Relaxed structures from a DFT study of these cases:
- a C vacancy with added 3 H near the interface of SiO2 on the polar faces of 4H-SiC
- a C vacancy near the interface of SiO2 on the polar faces of 4H-SiC

They can include metastable forms and reference structures, such as a clean host or a free molecule. Learned potentials proposed many of the starting structures, and made any amorphous part.

A periodic cell (C90H11O63Si120, charge -1), relaxed in r2SCAN:
284
Lattice="11.0972 0 0 -0.4268 11.089 0 -0.8096 0.6209 25.9901" pbc="T T T"
C 4.066 4.612 0.5
C 4.934 1.613 0.637
C 3.175 7.6 0.616
C 10.855 0.087 0.749
C 7.966 1.017 0.722
C 1.891 2.358 0.748
C 0.977 5.278 0.717
C 6.164 6.837 0.686
C 8.28 9.003 0.685
C 2.321 10.535 0.745
C 10.02 3.028 0.771
C 7.039 3.865 0.762
C 9.188 6.042 0.804
C 0.186 8.264 0.786
C 5.309 9.792 0.768
Si 3.629 2.875 1.232
Si 2.758 5.829 1.165
Si 6.602 2.151 1.337
Si 5.745 5.104 1.287
Si 7.859 7.296 1.342
Si 4.884 8.06 1.321
Si 1.898 8.793 1.332
Si 7.038 10.297 1.261
Si 1.464 0.637 1.37
Si 0.611 3.555 1.376
Si 8.743 4.293 1.382
Si -0.22 6.561 1.427
Si 9.988 9.475 1.365
Si 4.038 11.018 1.351
Si 9.638 1.342 1.484
C 2.755 5.817 3.114
C 1.474 0.644 3.247
C 6.601 2.126 3.22
C 3.625 2.873 3.153
C 0.624 3.586 3.25
C 5.736 5.083 3.182
C 7.883 7.293 3.22
C 4.886 8.042 3.199
C 1.909 8.779 3.215
C 10.007 9.496 3.244
C 7.042 10.287 3.176
C 4.041 11.009 3.225
C 9.609 1.365 3.315
C 8.742 4.332 3.251
C -0.215 6.548 3.278
Si 5.315 3.358 3.839
Si 2.346 4.1 3.819
Si 7.444 5.569 3.849
Si 4.455 6.309 3.813
Si 1.504 7.047 3.847
Si 6.6 8.545 3.825
Si 3.612 9.275 3.849
Si 6.178 0.404 3.851
Si 3.191 1.151 3.852
Si 0.217 1.873 3.914
Si 8.305 2.608 3.884
Si 10.451 4.821 3.887
Si 9.589 7.781 3.882
Si 0.627 10.002 3.873
Si 8.736 10.728 3.887
C 6.179 0.39 5.736
C 3.193 1.142 5.748
C 5.317 3.349 5.735
C 2.349 4.098 5.725
C 7.446 5.571 5.738
C 4.461 6.304 5.709
C 1.504 7.048 5.742
C 6.6 8.539 5.718
C 3.615 9.263 5.729
C 0.209 1.878 5.784
C 8.303 2.61 5.758
C 10.45 4.83 5.761
C 9.593 7.786 5.762
C 0.633 10.007 5.766
C 8.739 10.736 5.762
Si 4.891 8.025 6.347
Si 1.49 0.651 6.404
Si 9.587 1.379 6.383
Si 6.59 2.11 6.384
Si 3.618 2.86 6.396
Si 0.646 3.609 6.383
Si 8.734 4.339 6.371
Si 5.734 5.074 6.363
Si 2.773 5.812 6.385
Si -0.207 6.558 6.372
Si 7.872 7.303 6.36
Si 1.921 8.776 6.388
Si 10.022 9.513 6.395
Si 7.03 10.256 6.377
Si 4.046 10.984 6.375
C 8.739 4.346 8.242
C 5.731 5.069 8.245
C -0.2 6.573 8.245
C 7.871 7.312 8.234
C 4.899 8.006 8.225
C 4.046 10.946 8.239
C 1.486 0.662 8.288
C 9.585 1.382 8.252
C 6.583 2.098 8.251
C 3.61 2.85 8.283
C 0.646 3.619 8.258
C 2.773 5.811 8.287
C 1.92 8.781 8.28
C 10.025 9.524 8.276
C 7.038 10.259 8.256
Si 9.177 6.103 8.831
Si 7.872 0.909 8.908
Si 1.911 2.396 8.945
Si 10.04 3.102 8.856
Si 7.007 3.828 8.851
Si 4.04 4.553 8.94
Si 1.061 5.335 8.918
Si 6.174 6.785 8.883
Si 3.203 7.543 8.913
Si 0.214 8.295 8.906
Si 8.31 9.032 8.898
Si 5.339 9.718 8.854
Si 2.347 10.519 8.921
Si -0.658 11.261 8.909
Si 4.861 1.566 8.983
H 5.398 2.301 10.524
C 10.037 3.118 10.719
C 7.064 3.895 10.698
C 9.2 6.149 10.68
C 5.469 9.575 10.717
C 7.886 0.933 10.811
C 1.056 5.358 10.83
C 6.192 6.758 10.782
C 3.212 7.562 10.822
C 0.226 8.323 10.795
C 8.32 9.041 10.793
C 2.305 10.584 10.808
C -0.693 11.285 10.802
C 1.831 2.443 10.85
C 4.045 4.541 10.861
Si 8.762 4.398 11.126
H 4.607 10.106 11.093
Si 1.419 0.704 11.426
Si 5.79 5.048 11.408
Si -0.233 6.597 11.408
Si 7.894 7.297 11.388
Si 1.932 8.848 11.426
Si 10.023 9.552 11.4
Si 7.043 10.282 11.427
Si 4.166 0.595 11.504
H 5.662 0.821 11.498
Si 9.572 1.448 11.451
Si 6.658 2.227 11.489
Si 0.573 3.652 11.476
Si 2.772 5.828 11.472
Si 4.944 7.97 11.451
Si 3.509 2.85 11.653
C 8.742 4.383 12.854
C 1.451 0.724 13.299
C 5.806 5.11 13.298
C -0.283 6.577 13.313
C 7.894 7.304 13.289
C 1.871 8.846 13.296
C 10.003 9.592 13.274
C 6.992 10.315 13.317
C 9.561 1.487 13.434
C 6.622 2.236 13.437
C 0.541 3.667 13.44
C 2.768 5.898 13.382
C 4.909 8.088 13.395
C 3.961 11.072 13.447
C 3.523 3.004 13.616
Si 7.63 5.476 13.821
Si 8.348 2.927 13.916
Si 10.19 4.841 13.883
Si 4.539 6.338 13.935
Si 1.421 7.128 13.904
Si 9.588 7.85 13.856
Si 0.603 10.086 13.901
Si 8.703 10.813 13.929
Si 6.129 0.476 13.953
Si 0.192 1.913 14.011
Si 5.328 3.457 14.016
Si 6.646 8.562 13.955
Si 3.547 9.294 14.007
Si 3.129 1.207 14.056
Si 2.206 4.257 14.108
C 8.724 4.466 15.181
H 1.263 7.216 15.351
O 9.521 7.98 15.492
O 6.067 0.448 15.586
O 4.764 6.211 15.572
O 6.967 8.594 15.596
O 3.327 8.985 15.638
O 0.638 10.238 15.557
O 8.709 10.552 15.567
O 2.891 1.079 15.685
O 0.361 1.686 15.681
O 5.527 3.677 15.651
O 1.881 4.585 15.712
Si 8.462 9.04 16.131
Si 1.461 0.576 16.259
H 8.701 4.516 16.266
Si 5.156 4.969 16.546
Si 6.206 0.777 17.14
H 10.356 1.782 17.089
Si 2.355 5.206 17.131
O 2.417 6.82 17.138
Si 3.076 8.306 17.097
O 7.418 1.827 17.329
O 3.835 4.617 17.414
O 4.865 1.477 17.75
O 6.229 5.354 17.693
O 8.722 8.986 17.706
O 4.539 8.218 17.772
O 1.56 0.452 17.866
O 6.075 10.448 17.886
O 9.987 1.578 17.963
O 2.111 9.183 18.065
Si 8.574 2.187 18.394
O 1.479 4.654 18.38
O 8.682 3.808 18.546
Si 5.557 9.106 18.636
O 8.917 6.511 18.719
Si 8.359 8.021 18.945
Si 1.453 10.363 18.953
Si 4.533 2.246 19.139
O 6.75 8.104 19.07
O 2.967 2.629 19.269
Si 5.846 5.081 19.279
O 5.458 3.52 19.414
Si 8.666 5.11 19.507
Si 1.867 3.733 19.666
O 0.053 9.998 19.665
O 8.139 1.471 19.784
H 4.792 5.96 19.776
O 4.806 9.588 19.971
O 0.507 3.03 20.204
O 7.193 5.266 20.165
O 2.469 10.72 20.191
O 4.942 1.202 20.299
O 9.014 8.616 20.286
O 9.772 4.899 20.663
Si 4.029 10.803 20.672
Si 10.073 9.703 20.828
O 2.436 4.649 20.909
Si 8.659 1.185 21.279
Si -0.538 3.631 21.3
O 9.254 11.012 21.316
O 9.504 2.499 21.73
O 1.049 6.709 21.755
O -0.257 9.028 22.088
O 7.345 0.939 22.214
Si 1.644 5.258 22.191
O 4.505 10.689 22.219
O 0.391 4.239 22.506
Si 0.183 7.64 22.759
Si 5.62 11.523 23.068
O 9.96 6.786 23.199
O 2.521 5.522 23.524
O 5.231 1.569 23.845
O 1.132 7.915 24.047
O 8.84 4.439 24.087
O 4.078 3.683 24.206
O 9.78 2.013 24.306
O 5.081 5.965 24.301
O 3.937 8.155 24.257
O 6.677 8.226 24.264
O 2.398 10.095 24.325
O 8.707 10.36 24.318
O 6.159 10.629 24.288
O 0.004 11.209 24.321
O 2.623 1.558 24.354
Si 9.593 5.858 24.465
Si 3.674 5.162 24.61
Si 4.069 2.191 24.749
Si 5.324 7.489 24.811
Si 2.445 8.54 24.761
Si 7.316 9.651 24.824
Si 1.503 11.294 24.896
Si 9.638 11.604 24.877
Si 8.81 3.101 25.037
O 7.461 2.114 25.312
O -0.089 5.649 25.274
O 8.546 6.739 25.344
H 1.001 2.992 25.643
H 6.264 4.475 25.658
H -0.644 8.836 25.682
H 4.467 10.424 25.666

A periodic cell (C90H11O63Si120, charge +3), relaxed in r2SCAN:
284
Lattice="11.0972 0 0 -0.4268 11.089 0 -0.8096 0.6209 25.9901" pbc="T T T"
C 4.068 4.634 0.495
C 4.935 1.635 0.635
C 3.179 7.622 0.616
C 10.856 0.107 0.748
C 7.967 1.036 0.723
C 1.891 2.38 0.746
C 0.978 5.299 0.716
C 6.168 6.86 0.686
C 8.284 9.022 0.691
C 2.323 10.556 0.742
C 10.018 3.047 0.774
C 7.04 3.887 0.765
C 9.19 6.064 0.805
C 0.188 8.285 0.792
C 5.311 9.812 0.771
Si 2.761 5.852 1.147
Si 3.631 2.899 1.209
Si 7.042 10.316 1.246
Si 6.602 2.172 1.322
Si 5.746 5.129 1.27
Si 7.861 7.317 1.334
Si 4.887 8.079 1.309
Si 1.901 8.814 1.317
Si 4.039 11.039 1.335
Si 1.464 0.657 1.353
Si 0.61 3.576 1.361
Si 8.745 4.315 1.37
Si -0.219 6.582 1.419
Si 9.989 9.496 1.357
Si 9.641 1.359 1.473
C 2.758 5.84 3.12
C 1.473 0.664 3.245
C 6.605 2.15 3.222
C 3.626 2.897 3.151
C 5.739 5.11 3.185
C 7.883 7.315 3.231
C 4.889 8.064 3.206
C 1.909 8.799 3.217
C 7.043 10.306 3.183
C 4.042 11.03 3.225
C 9.611 1.384 3.319
C 0.624 3.606 3.254
C 8.745 4.357 3.254
C -0.215 6.568 3.284
C 10.006 9.518 3.253
Si 6.181 0.426 3.827
Si 3.189 1.175 3.818
Si 5.319 3.387 3.81
Si 2.344 4.123 3.794
Si 7.447 5.591 3.837
Si 4.458 6.335 3.802
Si 1.503 7.067 3.83
Si 6.601 8.567 3.817
Si 3.612 9.295 3.826
Si 0.218 1.892 3.898
Si 8.314 2.633 3.859
Si 10.454 4.841 3.874
Si 9.589 7.801 3.871
Si 0.626 10.022 3.854
Si 8.734 10.75 3.879
C 6.179 0.421 5.737
C 3.189 1.167 5.734
C 5.324 3.382 5.728
C 2.344 4.123 5.727
C 4.466 6.334 5.732
C 1.497 7.064 5.747
C 6.601 8.563 5.741
C 3.61 9.283 5.727
C 0.21 1.894 5.794
C 8.323 2.638 5.753
C 10.453 4.847 5.774
C 7.453 5.593 5.754
C 9.593 7.805 5.773
C 0.629 10.025 5.766
C 8.732 10.76 5.782
Si 6.617 2.152 6.318
Si 3.616 2.891 6.328
Si 5.743 5.103 6.348
Si 4.891 8.063 6.343
Si 4.036 11.002 6.313
Si 1.491 0.663 6.374
Si 9.591 1.402 6.374
Si 0.644 3.623 6.371
Si 8.743 4.362 6.358
Si 2.77 5.838 6.359
Si -0.213 6.574 6.361
Si 7.878 7.325 6.355
Si 1.913 8.789 6.358
Si 10.019 9.531 6.377
Si 7.02 10.282 6.371
C 6.628 2.16 8.214
C 4.025 10.986 8.207
C 1.488 0.665 8.29
C 9.586 1.408 8.286
C 3.623 2.878 8.252
C 0.651 3.62 8.287
C 8.75 4.364 8.27
C 5.745 5.103 8.278
C 2.771 5.83 8.282
C -0.213 6.576 8.269
C 7.877 7.331 8.267
C 4.888 8.068 8.264
C 1.909 8.785 8.271
C 10.017 9.539 8.283
C 7.011 10.294 8.291
Si 4.922 1.619 8.697
Si 7.872 0.935 8.893
Si 1.935 2.388 8.9
Si 10.038 3.126 8.878
Si 7.039 3.871 8.853
Si 4.039 4.587 8.889
Si 1.065 5.346 8.9
Si 9.17 6.101 8.854
Si 6.163 6.844 8.867
Si 3.191 7.559 8.896
Si 0.2 8.3 8.886
Si 8.299 9.065 8.88
Si 5.297 9.796 8.888
Si 2.334 10.508 8.878
Si -0.656 11.268 8.89
H 5.085 1.447 10.149
C 7.835 0.966 10.841
C 1.944 2.391 10.829
C 10.047 3.125 10.813
C 7.083 3.929 10.781
C 4.035 4.564 10.827
C 1.061 5.343 10.829
C 9.168 6.119 10.769
C 6.151 6.866 10.783
C 3.188 7.558 10.825
C 0.177 8.292 10.797
C 8.279 9.095 10.794
C 5.267 9.848 10.83
C 2.277 10.476 10.79
C -0.674 11.277 10.797
Si 8.796 4.392 11.301
Si 5.74 5.125 11.338
Si 7.871 7.364 11.332
Si 1.464 0.66 11.413
Si 0.653 3.618 11.443
Si -0.231 6.577 11.406
Si 1.869 8.767 11.426
Si 10.01 9.548 11.397
Si 6.986 10.317 11.45
H 4.056 1.31 11.525
Si 9.597 1.41 11.451
H 5.253 2.46 11.524
Si 2.759 5.845 11.465
Si 4.874 8.085 11.47
Si 6.763 2.3 11.588
Si 3.88 10.851 11.598
Si 3.532 2.948 11.652
C 8.677 4.413 13.242
C 5.722 5.106 13.242
C 1.5 0.67 13.273
C -0.261 6.551 13.332
C 7.876 7.372 13.262
C 1.877 8.8 13.309
C 10.023 9.543 13.272
C 7.012 10.304 13.338
C 9.633 1.398 13.406
C 0.641 3.594 13.367
C 2.769 5.866 13.381
C 4.9 8.074 13.416
C 6.667 2.172 13.504
Si 7.4 5.671 13.486
C 4.009 10.947 13.479
C 3.608 2.93 13.574
Si 10.461 4.817 13.862
Si 1.442 7.102 13.946
Si 9.602 7.827 13.878
Si 0.621 10.045 13.914
Si 8.739 10.737 13.945
Si 6.16 0.398 14.029
Si 3.162 1.127 14.036
Si 0.265 1.853 14.011
Si 8.401 2.646 13.969
Si 5.384 3.432 14.044
Si 4.497 6.344 13.954
Si 6.616 8.588 13.99
Si 2.267 4.212 14.109
Si 3.537 9.2 14.106
C 9.114 4.093 14.913
H 1.266 7.162 15.389
O 9.485 7.916 15.495
O 6.036 0.403 15.625
O 2.948 1.001 15.649
O 5.664 3.731 15.626
H 8.528 4.664 15.641
O 4.788 6.189 15.556
O 6.965 8.574 15.601
O 0.646 10.218 15.551
O 8.733 10.502 15.569
O 0.45 1.675 15.655
O 1.889 4.523 15.68
O 3.298 8.899 15.693
Si 8.46 9.006 16.177
Si 1.511 0.536 16.28
Si 5.182 4.971 16.578
Si 2.36 5.124 17.146
O 2.433 6.737 17.135
Si 6.235 0.727 17.199
H 10.499 1.946 17.25
Si 3.067 8.235 17.189
O 7.484 1.749 17.28
O 3.844 4.518 17.338
O 6.231 5.378 17.71
O 8.733 8.959 17.728
O 4.904 1.459 17.759
O 4.545 8.165 17.811
O 6.091 10.379 17.891
O 1.198 11.505 17.866
O 10.027 1.552 17.99
O 2.078 9.118 18.099
Si 8.6 2.172 18.391
O 8.692 3.803 18.428
O 1.482 4.546 18.356
O 8.945 6.485 18.674
Si 5.572 9.053 18.687
Si 8.385 7.978 18.979
Si 1.461 10.33 18.997
O 6.772 8.052 19.081
Si 4.571 2.215 19.169
O 3.011 2.606 19.279
Si 5.894 5.055 19.321
O 5.508 3.492 19.379
Si 8.723 5.07 19.456
Si 1.888 3.679 19.697
O 0.04 10.012 19.664
O 8.125 1.49 19.773
H 4.831 5.919 19.823
O 4.818 9.551 20.001
O 0.552 2.945 20.231
O 7.266 5.22 20.152
O 2.493 10.69 20.203
O 4.982 1.159 20.303
O 9.049 8.571 20.302
O 9.848 4.837 20.573
Si 4.048 10.772 20.709
Si 10.074 9.697 20.846
O 2.435 4.658 20.887
Si 8.646 1.181 21.279
Si -0.506 3.587 21.3
O 9.22 10.994 21.288
O 9.507 2.485 21.724
O 1.049 6.717 21.745
O -0.237 9.048 22.098
O 7.334 0.94 22.207
Si 1.645 5.269 22.18
O 4.514 10.67 22.249
O 0.403 4.235 22.494
Si 0.193 7.648 22.761
Si 5.624 11.528 23.084
O 9.966 6.798 23.194
O 2.529 5.534 23.508
O 5.229 1.581 23.84
O 8.833 4.464 24.093
O 1.141 7.918 24.051
O 4.093 3.704 24.207
O 9.775 2.033 24.305
O 5.092 5.984 24.303
O 3.945 8.177 24.258
O 6.689 8.244 24.264
O 2.4 10.115 24.322
O 8.716 10.372 24.319
O 6.168 10.655 24.316
O 0.004 11.231 24.319
O 2.62 1.584 24.355
Si 9.593 5.88 24.462
Si 3.683 5.183 24.591
Si 4.07 2.211 24.737
Si 5.332 7.51 24.801
Si 2.45 8.559 24.75
Si 7.327 9.665 24.822
Si 1.504 11.315 24.883
Si 9.638 11.624 24.867
Si 8.804 3.122 25.029
O 7.456 2.134 25.318
O -0.091 5.659 25.28
O 8.558 6.772 25.35
H 0.999 3.013 25.64
H 6.264 4.5 25.659
H -0.646 8.856 25.686
H 4.47 10.44 25.668

A periodic cell (C90H11O63Si120, charge +3), relaxed in r2SCAN:
284
Lattice="11.0972 0 0 -0.4268 11.089 0 -0.8096 0.6209 25.9901" pbc="T T T"
C 4.07 4.633 0.486
C 4.933 1.633 0.618
C 3.181 7.623 0.599
C 10.855 0.106 0.731
C 7.965 1.033 0.704
C 1.89 2.378 0.724
C 7.038 3.886 0.746
C 0.976 5.298 0.694
C 6.167 6.861 0.67
C 8.285 9.02 0.676
C 2.323 10.555 0.723
C 10.015 3.045 0.754
C 9.188 6.062 0.788
C 0.189 8.285 0.774
C 5.309 9.811 0.754
Si 2.76 5.853 1.123
Si 3.63 2.897 1.189
Si 7.041 10.314 1.225
Si 1.462 0.655 1.331
Si 6.6 2.17 1.301
Si 0.606 3.574 1.335
Si 8.743 4.312 1.349
Si 5.747 5.13 1.253
Si 7.86 7.317 1.317
Si 4.886 8.08 1.292
Si 1.903 8.814 1.298
Si 9.988 9.494 1.338
Si 4.037 11.038 1.315
Si -0.22 6.582 1.397
Si 9.639 1.357 1.454
C 3.623 2.897 3.13
C 2.756 5.846 3.092
C 1.471 0.663 3.225
C 6.603 2.147 3.203
C 0.619 3.605 3.227
C 8.741 4.354 3.233
C 5.738 5.112 3.166
C 7.882 7.316 3.213
C 4.887 8.068 3.19
C 1.91 8.802 3.2
C 10.006 9.517 3.234
C 7.042 10.305 3.163
C 4.041 11.03 3.208
C 9.608 1.382 3.301
C -0.216 6.57 3.262
Si 6.18 0.423 3.806
Si 3.187 1.173 3.794
Si 8.31 2.63 3.839
Si 5.318 3.387 3.782
Si 2.338 4.131 3.757
Si 10.449 4.843 3.847
Si 7.447 5.593 3.814
Si 4.455 6.339 3.778
Si 1.502 7.071 3.807
Si 6.599 8.568 3.799
Si 3.612 9.298 3.813
Si 0.624 10.02 3.835
Si 0.215 1.891 3.873
Si 9.588 7.801 3.852
Si 8.732 10.746 3.859
C 6.18 0.414 5.72
C 3.186 1.169 5.714
C 8.316 2.633 5.738
C 5.321 3.384 5.7
C 2.333 4.14 5.677
C 10.446 4.851 5.744
C 7.455 5.595 5.725
C 4.463 6.341 5.706
C 1.497 7.075 5.722
C 6.598 8.564 5.723
C 3.612 9.291 5.728
C 0.627 10.021 5.748
C 0.207 1.893 5.768
C 9.592 7.805 5.753
C 8.731 10.752 5.762
Si 1.485 0.656 6.345
Si 6.608 2.143 6.288
Si 3.597 2.912 6.262
Si 0.639 3.631 6.324
Si 8.739 4.362 6.337
Si 5.745 5.113 6.309
Si 2.766 5.849 6.327
Si -0.209 6.577 6.337
Si 7.875 7.326 6.334
Si 4.894 8.063 6.336
Si 4.04 11.011 6.299
Si 9.588 1.391 6.351
Si 1.913 8.793 6.351
Si 10.017 9.527 6.367
Si 7.024 10.276 6.361
C 6.606 2.139 8.208
C 3.583 2.921 8.168
C 0.644 3.632 8.225
C 8.744 4.354 8.246
C 5.751 5.114 8.222
C -0.199 6.578 8.236
C 7.874 7.332 8.233
C 4.036 11.011 8.238
C 1.484 0.653 8.262
C 9.583 1.39 8.252
C 2.765 5.848 8.251
C 4.896 8.067 8.263
C 1.92 8.793 8.271
C 10.02 9.531 8.275
C 7.02 10.286 8.29
Si 4.871 1.678 8.592
Si 1.888 2.387 8.815
Si 10.054 3.102 8.831
Si 7.012 3.861 8.804
Si 4.051 4.635 8.817
Si 9.178 6.116 8.811
Si 7.88 0.923 8.889
Si 1.065 5.343 8.884
Si 6.18 6.835 8.871
Si 3.199 7.559 8.899
Si 0.208 8.296 8.882
Si 8.307 9.044 8.892
Si 5.316 9.789 8.891
Si 2.34 10.514 8.872
Si -0.658 11.256 8.887
H 4.755 1.85 10.133
C 10.104 3.082 10.714
C 7.002 3.836 10.688
C 9.185 6.118 10.676
C 7.879 0.927 10.843
C 1.947 2.358 10.757
C 4.09 4.566 10.77
C 1.079 5.324 10.816
C 6.184 6.813 10.792
C 3.212 7.523 10.833
C 0.207 8.286 10.789
C 8.303 9.045 10.803
C 5.322 9.802 10.831
C 2.357 10.516 10.795
C -0.639 11.258 10.802
Si 3.679 2.812 11.033
Si 8.803 4.364 11.109
Si 1.496 0.652 11.433
Si 5.795 5.079 11.42
Si -0.232 6.55 11.409
Si 7.903 7.294 11.402
Si 1.898 8.736 11.442
Si 10.025 9.527 11.41
Si 9.661 1.421 11.484
Si 0.658 3.62 11.471
Si 2.77 5.792 11.487
Si 4.911 8.007 11.494
Si 7.045 10.268 11.48
Si 6.99 2.295 11.654
Si 3.948 10.667 11.653
H 4.48 1.917 11.94
C 8.755 4.304 12.839
H 3.438 3.198 12.914
C 1.519 0.673 13.289
C 5.821 5.053 13.3
C -0.265 6.522 13.312
C 7.918 7.252 13.296
C 1.895 8.783 13.313
C 10.032 9.543 13.274
C 0.602 3.608 13.428
C 2.796 5.818 13.404
C 4.932 8.034 13.43
C 7.04 10.263 13.355
C 9.62 1.434 13.464
C 6.635 2.168 13.47
C 4.036 10.961 13.463
Si 7.66 5.427 13.821
Si 10.23 4.786 13.864
Si 1.434 7.059 13.934
Si 9.611 7.802 13.88
Si 0.62 10.029 13.921
Si 6.205 0.389 14.028
Si 0.267 1.862 14.036
Si 8.432 2.876 13.975
C 3.575 2.956 13.985
Si 4.563 6.279 13.973
Si 6.683 8.499 14.001
Si 8.757 10.752 13.973
Si 3.162 1.104 14.117
Si 3.558 9.152 14.114
Si 5.41 3.445 14.162
Si 2.181 4.24 14.261
C 8.768 4.427 15.174
H 1.288 7.166 15.378
O 9.544 7.931 15.503
O 6.037 0.437 15.619
O 4.802 6.172 15.587
O 7 8.543 15.619
O 0.601 10.184 15.559
O 8.741 10.495 15.591
O 2.972 0.822 15.706
O 0.502 1.669 15.675
O 5.741 3.72 15.736
O 3.314 8.905 15.699
O 1.723 4.628 15.779
Si 8.495 8.987 16.186
Si 1.493 0.482 16.31
H 8.751 4.471 16.261
Si 5.183 4.968 16.631
Si 6.238 0.745 17.201
Si 2.327 5.168 17.207
O 2.435 6.775 17.186
Si 3.087 8.257 17.205
O 7.491 1.754 17.296
H -0.574 2.013 17.285
O 3.799 4.506 17.311
O 8.75 8.94 17.744
O 4.91 1.476 17.776
O 6.168 5.422 17.802
O 4.567 8.177 17.809
O 6.092 10.394 17.887
O 1.151 11.5 17.898
O 10.038 1.592 18
O 2.112 9.158 18.11
Si 8.598 2.169 18.412
O 1.487 4.606 18.45
O 8.653 3.795 18.514
O 8.916 6.474 18.72
Si 5.578 9.073 18.689
Si 8.38 7.978 19
Si 1.454 10.334 19.022
O 6.771 8.08 19.113
Si 4.556 2.223 19.185
O 2.989 2.596 19.284
O 5.468 3.511 19.427
Si 5.855 5.076 19.401
Si 8.687 5.074 19.521
Si 1.887 3.676 19.74
O 0.037 9.982 19.675
O 8.132 1.44 19.775
H 4.795 5.926 19.934
O 4.798 9.569 19.99
O 7.234 5.231 20.225
O 2.471 10.7 20.238
O 4.964 1.168 20.324
O 0.539 2.953 20.26
O 9.04 8.568 20.329
O 9.826 4.85 20.628
Si 4.033 10.778 20.717
Si 10.074 9.688 20.861
O 2.455 4.613 20.955
Si 8.649 1.165 21.284
Si -0.522 3.59 21.326
O 9.239 10.992 21.318
O 9.485 2.483 21.729
O 1.052 6.697 21.752
O -0.226 9.043 22.109
O 7.336 0.922 22.211
Si 1.637 5.25 22.211
O 4.511 10.657 22.254
O 0.387 4.228 22.529
Si 0.194 7.637 22.757
Si 5.621 11.519 23.079
O 9.958 6.798 23.181
O 2.51 5.537 23.541
O 5.23 1.578 23.83
O 8.82 4.461 24.076
O 1.137 7.908 24.052
O 4.096 3.704 24.194
O 3.945 8.177 24.242
O 6.689 8.242 24.246
O 2.619 1.584 24.337
O 9.774 2.032 24.292
O 5.092 5.983 24.293
O 2.397 10.111 24.303
O 8.714 10.37 24.304
O 6.162 10.653 24.32
O 0.003 11.23 24.302
Si 9.584 5.875 24.442
Si 3.686 5.18 24.59
Si 4.068 2.209 24.719
Si 2.45 8.557 24.733
Si 5.332 7.51 24.783
Si 7.326 9.661 24.807
Si 9.637 11.622 24.849
Si 1.503 11.313 24.861
Si 8.799 3.119 25.009
O 7.452 2.131 25.3
O -0.1 5.651 25.261
O 8.553 6.769 25.334
H 1 3.01 25.618
H 6.261 4.499 25.64
H -0.643 8.858 25.668
H 4.466 10.439 25.651
